r2SCAN ΔSCF on HSE06 geometries predicts that an added N atom (bonded to 3 Hf at 2.01 to 2.09 Å; 1.0 Å into the amorphous HfO2 from the interface) at an O vacancy with added N (charge -1; 1.0 Å into the amorphous HfO2 from the interface) in a stack of amorphous HfO2 on amorphous InGa3Zn2O8 (remark: atoms' shifts narrowly missed their lab check; one small model of the interface) has a core-level N 1s binding energy (on a scale that puts the mean O 1s line of the amorphous HfO2 at 531 eV, calibrated to one measured line of each element) of 396.06 eV.

RPBE//rev-vdW-DF2 predicts that the reaction Ti(CH2)* → Ti* + CH2* on Si/Ti-terminated C54-TiSi2(131) (axes a < b < c) has an activation barrier from the adsorbed reactant of 0.43 eV.

r2SCAN on r2SCAN+rVV10 geometries gives the reaction Si-CH3 + HBr → Si-Br + CH4 of one molecule with one Si-CH3 bond in porous organosilicate glass (SiCOH) with a CH3:Si ratio of 2:3 (Si₂₇C₁₈O₄₅H₅₄ model) (lowest found in a search over such bonds) (remark: barely checked against measurements; the glass is a bond-switching model; probably about 0.2 eV too low, to judge by coupled cluster on molecules) a transition-state energy (relative to the free gas and the empty glass) of 1.45 eV.

HSE06 on r2SCAN+rVV10 geometries gives monolayer AgLaP₂Se₆ in the CuInP₂S₆ structure (in a form with no polar shift, on the polar form's lattice) (remark: not checked against measurements) an energy relative to the polar form of 137.93 meV per 10-atom cell.

r2SCAN+rVV10 predicts that the reaction Si-H* + SiH3(NiPr2) → Si-SiH3* + HNiPr2 (ligand exchange on a hydrogen-ended surface) on H-terminated 4H-SiC(0001) with one H per surface Si (0.98 nm² cell) (remark: not checked against measurements; on the hexagonally stacked one of this polytype's two terraces) has an adsorption energy before reaction (negative if bound) of -0.44 eV, a reaction energy (from the separated reactants to the separated products) of 0.32 eV, a reaction energy (from the separated reactants to the adsorbed products, before desorption) of 0.00 eV and a desorption energy of the gaseous product of 0.32 eV.

HSE06 on r2SCAN geometries predicts that an O atom (of a hydroxyl; neighbours Zn at 2.08 Å (which has 5 O), In at 2.10 Å (5 O), Zn at 2.22 Å (4 O); H at 1.016 Å; 1.02 Å from the defect) at interstitial H (charge -1; as a hydroxyl; nearest metals Zn at 2.2 Å, In at 2.4 Å, Zn at 2.4 Å, Zn at 2.7 Å and Zn at 3.0 Å) in amorphous In-Ga-Zn oxide (In:Ga:Zn = 1:1:2) (remark: such values missed their lab check; a learned potential made the glass; it may ionize in a larger cell; metals trap two of the electrons, and in HSE06 such forms are almost never as stable as charge +1) has a quadrupole coupling C_Q of ¹⁷O of 5.36 MHz and a field-gradient asymmetry η of 0.49.

LC-ωPBE-D3(BJ)/SMD//B3LYP-D4 gives the aqueous-phase reaction between H₂O and GeF₂(OH)(SiH₃) forming GeF₂(OH)₂ and SiH₄ (undissociated molecules at 1 mol/L in pure water, no explicit solvent) (remark: checked against only a few measurements) a Gibbs energy of reaction at 25 °C of -5.5 kJ/mol.

RPBE + transition-state theory with a kT/h prefactor predicts that trivalent Si center back-bonded to two Si atoms and one O atom near the Si(001)/Al₂O₃ interface (0.6 Å into the Si from interface 2, the lower (001) face of Si against Al2O3, total charge 0, reaction: Si• + HF → Si-F + H) (remark: one path at one site in one model; the released atom ends up bonded, not free; an end point may not be fully relaxed; more than one step, with one saddle converged; not checked against measurements) has a log10 of the zero-point-corrected reverse rate per second (at 125 °C) of -6.3 and a log10 of the zero-point-corrected reverse rate per second (at 400 °C) of 1.8.

PBEsol on r2SCAN geometries gives In in solid solution in Ti₂N (dititanium nitride) (space group P4₂/mnm) (rich limits set by the pure elements or spontaneous vacancies, ignoring other compounds) (remark: the same calculation in r2SCAN missed its lab check; this route is in doubt) an equilibrium activation energy of diffusion by Ti vacancies, from its most stable site (Ti-rich) of 5.44 eV and an equilibrium activation energy of diffusion by Ti vacancies, from its most stable site (N-rich) of 3.23 eV.

HSE06 ΔSCF on r2SCAN+rVV10 geometries predicts that a Si atom (in C5H16NSi, which has no bond to the surface; bonded to 3 C and N) of reacted SiMe3(NMe2) (turned into C5H16NSi (with H from the slab, with no bond to the surface)) on OH-terminated amorphous Ta₂O₅ (4.7 OH nm⁻²) (coverage 0.79 per nm²) (remark: its lab check passed, but had no case like this; one small patch, and a learned potential made the glass; the surface is metastable, as it has a lower form; other products may be lower) has a core-level Si 2p3/2 binding energy (from the vacuum level of the adsorbate-free surface, calibrated to one measured line) of 106.54 eV.

r2SCAN+rVV10 predicts that the reaction O-SiH2Me* + NH3 → O-SiHMe(NH2)* + H2 (co-reactant's ligand exchange; following O-H* + SiH3Me → O-SiH2Me* + H2; the grafted Si is bonded to one O of the surface) on α-cristobalite SiO₂(101) with a single-silanol density of 4.9 nm⁻² (1.63 nm² cell) (remark: this method missed its lab check on barriers; a higher saddle may lie on the way) has an activation barrier (from the adsorbed state) of 1.30 eV, a transition-state energy (relative to the separated reactants) of 0.53 eV and a reverse barrier (from the adsorbed products) of 1.55 eV.

harmonic transition-state theory on RPBE//rev-vdW-DF2 gives the reaction SiOCH3* → CH3O* + Si* on Si-terminated ZrSi2(021) (axes c < a < b) a log10 of the forward rate constant in s⁻¹ (200 °C) of -2.9, a log10 of the forward rate constant in s⁻¹ (300 °C) of -0.3, a log10 of the forward rate constant in s⁻¹ (400 °C) of 1.5 and a log10 of the backward rate constant in s⁻¹ (300 °C, per site at unit coverages) of -1.2.

DD-PBE0 on HSE06 geometries predicts that Al on Ga's site next to Mn on Ga's site in wurtzite GaN (space group P63mc) (charge -1, spin 5/2, about C1 symmetry, nucleus: Ga with 4 N at 1.91 to 1.96 Å, 3.19 Å from the atom with the most spin) (remark: the isotropic part lacks core polarization) has an isotropic ⁶⁹Ga hyperfine coupling a of 9.30 MHz and an axial ⁶⁹Ga hyperfine coupling b (A∥ = a + 2b) of 0.61 MHz.

PBEsol gives substitutional platinum on the gallium site in ZnInGaO₄ (indium gallium zinc oxide) (space group R3m) (ordered model, charge -1, Pt relaxed off the site) (remark: its small supercell probably lowers the symmetry) an on-site force constant of Pt (softest direction) of 10.6 eV/Å², an on-site force constant of Pt (intermediate direction) of 31.2 eV/Å² and an on-site force constant of Pt (stiffest direction) of 35.5 eV/Å².

rev-vdW-DF2 gives one Sn atom replacing an Ni atom in the topmost plane of the spin-polarized, ferromagnetic Ni(100) surface (remark: this method missed its lab check on pure metals) a substitution energy (Sn taken from solid α-Sn, Ni returned to ferromagnetic solid Ni) of -1.82 eV and a segregation energy (from the like site 5.2 Å deep, negative if this site is favored) of -1.69 eV.

RPBE on r2SCAN geometries predicts that In on Si's site in Pd2Si (space group P-62m) (the lowest of the inequivalent sites, rich limits set by the pure elements or spontaneous vacancies, ignoring other compounds) (remark: not checked against measurements) has a solution energy (Pd-rich, In from bulk In) of -1.40 eV and a solution energy (Si-rich, In from bulk In) of 0.58 eV.

r2SCAN+rVV10 predicts that the band of the N-C stretch of CH2 bonded to C and N (mixed with the N-C stretch of CH3 bonded to N; the higher in wavenumber of 2 such; 2 modes per cell) at the reacting site after the step O-H* + Hf(NEtMe)4 → O-Hf(NEtMe)3* + HNEtMe on OH/H-terminated Si(100)-(2×1) (one of each per dimer, all OH on the same side of the dimer row) (1.2 nm² cell) (remark: the product may have lower forms) has a harmonic wavenumber of the band's lowest mode of 1159 cm-1 and a harmonic wavenumber of the band's highest mode of 1174 cm-1.

G0W0@ωB97X-D3(BJ)//ωB97X-D3(BJ) gives gaseous SiH3(NEt2) (name: (diethylamino)silane) a binding energy of occupied level 7 (counted from the highest, with levels of like energy grouped) of 14.6 eV, a binding energy of occupied level 8 (counted from the highest, with levels of like energy grouped) of 14.6 eV, a binding energy of occupied level 9 (counted from the highest, with levels of like energy grouped) of 16.1 eV, a binding energy of occupied level 10 (counted from the highest, with levels of like energy grouped) of 16.3 eV, a binding energy of occupied level 11 (counted from the highest, with levels of like energy grouped) of 17.9 eV and a binding energy of occupied level 12 (counted from the highest, with levels of like energy grouped) of 19.4 eV.

r2SCAN + T-matrix and Boltzmann transport predicts that substitutional zinc on the silicon site in beta-silicon nitride (space group P6₃/m) (neutral, 2 unpaired electrons, 1e20 defects/cm³) (remark: this method missed its lab check; leaves out scattering by the defect's spin or reorientation; may not be converged in the phonon mesh; this method makes the pure crystal's conductivity far too high; the force constants are rough; sensitive to a small gap between the defect's levels) has a lattice thermal conductivity at 300 K (perpendicular to c) of 53.9 W/(m K) and a lattice thermal conductivity at 300 K (along c) of 93.9 W/(m K).

G0W0@ωB97X-D3(BJ)//ωB97X-D3(BJ) gives gaseous GeF3 (name: trifluorogermyl radical) (remark: not checked against measurements) a binding energy of occupied level 1 (counted from the highest, with levels of like energy grouped) of 11.7 eV, a binding energy of occupied level 2 (counted from the highest, with levels of like energy grouped) of 15.5 eV, a binding energy of occupied level 3 (counted from the highest, with levels of like energy grouped) of 15.7 eV, a binding energy of occupied level 4 (counted from the highest, with levels of like energy grouped) of 16.1 eV, a binding energy of occupied level 5 (counted from the highest, with levels of like energy grouped) of 16.4 eV and a binding energy of occupied level 6 (counted from the highest, with levels of like energy grouped) of 17.0 eV.

r2SCAN gives an O vacancy with added H near the Al₂O₃/GaN(0001) interface (2.7 Å into the amorphous Al2O3 from interface 1, the Ga face, (0001), of GaN against Al2O3) (remark: one site in one model; the passivant doesn't stay bonded at the defect; includes a wider rearrangement of the stack; its depth differs with its charge; the same calculation in HSE06 missed its lab check) a transition level above valence band of GaN (+3/+1) of 1.58 eV.

PBEsol gives a single adatom of W on Cu(111) with one quarter of its top-layer sites taken by Ru (remark: the same calculation in r2SCAN+rVV10 missed its lab check on metal adatoms; the adatom is metastable, as it's lower once it enters or rearranges the surface; the added element's arrangement is assumed) an adsorption energy from the free atom (negative if bound) of -5.820 eV.

r2SCAN+rVV10 predicts that Co_2/(2×1)-O/Mo(110) (θ_O = 0.5 ML, O at 3-fold hollow sites) (lowest form found, including any reaction with the surface) (remark: it reacts with the surface, and a lower structure may well be missing) has a shortest Co-Co distance within the cluster of 2.54 Å, a shortest distance to a surface O atom of 2.12 Å, a net Bader charge on the cluster of 0.30 e, a net Hirshfeld spin moment on the cluster of 4.1 μB and an adhesion energy against the free cluster frozen in this shape (positive if bound) of 5.51 eV.

rev-vdW-DF2 gives gaseous GaC12H33OSi3, the monomer of Ga2(C4H11OSi)2(CH2SiMe3)4 (C4H11OSi has SMILES C[Si](C)(C)C[O-], CH2SiMe3 has SMILES C[Si](C)(C)[CH2-]) (from the crystal with space group P-1, 2 formula units per primitive cell) a dipole moment of 1.63 D and a lowest harmonic wavenumber of 26 cm-1.

TASK on r2SCAN geometries predicts that CdTe (F-43m) with N replacing 1.56% of the Te atoms (2.3×10²⁰ cm⁻³) (periodic array of neutral dopants, at the undoped r2SCAN+rVV10 lattice, no spin-orbit coupling) (remark: the same calculation in HSE06 missed its lab check) has a calculated change in the band gap (undoped host with as many holes in jellium) of 0.008 eV, a rise of the absorption edge (undoped host with as many holes in jellium) of 0.169 eV, an optical effective mass (undoped host with as many holes in jellium) of 0.605 m_e and a unscreened plasma energy (undoped host with as many holes in jellium) of 0.717 eV.

DD-PBE0 on HSE06 geometries gives the oxygen-tellurium pair (O_{P}–Te_{P}) in GaP (gallium phosphide) (charge +1, spin 1/2, about C1 symmetry, nucleus: Ga with 4 P at 2.36 Å, 3.87 Å from the atom with the most spin, the higher in isotropic coupling's size of 2 such) (remark: this charge is never the stable one; the isotropic part lacks core polarization) an isotropic ⁶⁹Ga hyperfine coupling a of 108 MHz and an axial ⁶⁹Ga hyperfine coupling b (A∥ = a + 2b) of 4.81 MHz.

r2SCAN ΔSCF on r2SCAN+rVV10 geometries predicts that an O atom (bonded to H and C, and to Ir of the surface) of intact adsorbed tBuOH on bare Ir(111) (coverage 0.98 per nm²) (remark: not checked against measurements) has a core-level O 1s binding-energy shift (relative to O bonded to H and C in gaseous tBuOH, after adding the adsorbate-free surface's work function) of -0.33 eV, an initial-state part of the O 1s shift (relative to O bonded to H and C in gaseous tBuOH, after adding the adsorbate-free surface's work function) of 2.83 eV and a final-state (screening) part of the O 1s shift (relative to O bonded to H and C in gaseous tBuOH, after adding the adsorbate-free surface's work function) of -3.16 eV.

RPBE-D3(0) on r2SCAN+rVV10 geometries gives one H atom on free-standing monolayer h-BN, Stone–Wales defected (the relaxed defect's two sides differ, and one is called the upper, at its deepest site) (remark: bonds of the sheet break open; new bonds form within the sheet; the atom heals the defect) a net spin moment of 1 μB.

r2SCAN predicts that interstitial C near the interface between nitrided SiO₂ and the polar faces of 4H-SiC (0.6 Å into the amorphous SiO2 from interface 2, the C face, (000-1), of 4H-SiC against nitrided SiO2, bonded to 2 C at charge +2, bonded to 1 C + 3 Si at charge -2, Fermi level at the VBM of 4H-SiC, against graphite) (remark: one site in one model; includes a wider rearrangement of the stack; the defect moves or rebonds away from this site; not converged with the cell's size; not checked against measurements) has a formation energy (charge +1) of -0.06 eV.

rev-vdW-DF2 predicts that the reaction H₂O* + Cl* → HCl* + OH* on the Al/Ru-terminated RuAl(110) surface has a O-H distance in the transition state (breaking bond) of 3.47 Å, a H-Cl distance in the transition state (forming bond) of 1.30 Å, a magnitude of the transition state's imaginary frequency (rigid slab) of 105 cm-1, a net Bader charge on the adsorbate in the transition state of -0.72 e and a zero-point correction to the forward barrier of -0.12 eV.

r2SCAN+rVV10 predicts that the reaction 1/2 F2(g) → F(surface) on initially clean Nb(110) after adsorption of 26.1 F atoms per nm² (0.92 nm² cell) (remark: this method missed its lab check; a rebuilt layer, which a real surface needn't reach) has a mean reaction energy (from zero up to this coverage) of -4.48 eV and a mean reaction energy (from 19.5 per nm² up to this coverage) of -3.95 eV.

r2SCAN predicts that Ru (ruthenium) (space group Fm3̄m) (under a constant hydrostatic pressure of 4 GPa, in shear on (111) along [11-2], other stresses relaxed, stress and strain counted from the hydrostatic state) (remark: not checked against measurements; approximate; only a few wavevectors were tested) has a true stress at the first instability (by a soft phonon) of 15.1 GPa and an engineering shear strain at the first instability of 9.8 %.